First-principles data

Within MACE-MPA-0 (machine-learned potential), Hf3NbCN3 (Amm2) is found to have a bulk modulus of 276 GPa.

Within SevenNet-l3i5 (machine-learned potential), SrPb$_{2}$BaO$_{4}$ (P4/mmm, #123) is found to have a bulk modulus of 73 GPa.

Within r²SCAN, Bi2Pd (Fm-3m) is found to have a bulk modulus of 82 GPa.

Within GGA-PBEsol, Al$_{5}$Ru (P$\bar{3}$m1, #164) is found to have a bulk modulus of 106 GPa.

Within HSE06+D3(BJ), PtH$_{2}$Br$_{2}$ (Cmmm, #65) is found to have a bulk modulus of 26 GPa.

Sc$_{4}$SnSe$_{7}$ (P$\bar{3}$m1, #164) was studied in LDA, where its bulk modulus equals 39 GPa.

CaPdBi (F-43m) was studied in r²SCAN, where its bulk modulus equals 63 GPa.

Within PET-OMat-S (machine-learned potential), AlWNb (Cmcm, #63) is found to have a bulk modulus of 184 GPa.

Within PET-MAD-S 1.6 (machine-learned potential), Cu$_{2}$GeSTeSe (P2$_{1}$, #4) is found to have a bulk modulus of 63 GPa.

Within PET-MAD-S 1.6 (machine-learned potential), GaAl$_{3}$As$_{3}$Bi (Pmm2, #25) is found to have a bulk modulus of 61 GPa.

Al$_{3}$GaAs$_{3}$Sb (R3m, #160) was studied in PET-OMat-S (machine-learned potential), where its bulk modulus equals 59 GPa.

Within PET-OMat-S (machine-learned potential), AuLuTe2 (R-3m, No. 166) is found to have a bulk modulus of 37 GPa.

Al$_{4}$N$_{3}$P (Pmm2, #25) was studied in HSEsol, where its bulk modulus equals 167 GPa.

PtMg$_{2}$ (C2/c, #15) was studied in GGA-PBEsol, where its bulk modulus equals 93 GPa.

Ni$_{2}$CoMgC (P4/mmm, #123) was studied in GGA-PBEsol, where its bulk modulus equals 202 GPa.

Within GGA-PBEsol, TlAlGa$_{4}$Ni$_{6}$ (I4/mmm, #139) is found to have a bulk modulus of 162 GPa.

Zn$_{2}$CuAg (P4/mmm, #123) was studied in PET-OMAD-S (machine-learned potential), where its bulk modulus equals 114 GPa.

Within rVV10, Ta2AgBr12 (P-1) is found to have a bulk modulus of 19 GPa.

Within HSE, RuNbVTa (P4mm, #99) is found to have a bulk modulus of 234 GPa.

SnPt$_{2}$Ti$_{2}$Si (P$\bar{4}$m2, #115) was studied in GGA-PBEsol, where its bulk modulus equals 165 GPa.

Cd2Mg2SeTe3 (P3m1) was studied in PET-OMat-S (machine-learned potential), where its bulk modulus equals 36 GPa.

Within HSE, Ti$_{5}$Zr$_{3}$N$_{4}$ (Imm2, #44) is found to have a bulk modulus of 207 GPa.

Within PET-OMat-S+D3(BJ) (machine-learned potential), BaCsSb (P4/nmm, #129) is found to have a bulk modulus of 13 GPa.

Within Stillinger-Weber (force field), ZnHg$_{3}$Se$_{2}$Te$_{2}$ (R3m, #160) is found to have a bulk modulus of 49 GPa.

BiZnCa (I4/mmm, #139) was studied in GGA-PBEsol, where its bulk modulus equals 44 GPa.

PbGaHf$_{4}$ (I422, #97) was studied in MACE-MPA-0 (machine-learned potential), where its bulk modulus equals 111 GPa.

Ag$_{2}$CaSiS$_{3}$Se (P1, #1) was studied in PET-OMAD-S (machine-learned potential), where its bulk modulus equals 46 GPa.

Within HSE, Ru$_{3}$IrSr$_{8}$ (Pm$\bar{3}$m, #221) is found to have a bulk modulus of 35 GPa.

PbSi3Ge8 (P1) was studied in PET-OMat-S (machine-learned potential), where its bulk modulus equals 58 GPa.

AlMoW$_{4}$ (P4/mmm, #123) was studied in GGA-PBEsol, where its bulk modulus equals 257 GPa.

Within GGA-PBEsol, Li4Sr3SnSiN6 (Cm) is found to have a bulk modulus of 83 GPa.

TaNbMo6 (Amm2) was studied in GGA-PBEsol, where its bulk modulus equals 261 GPa.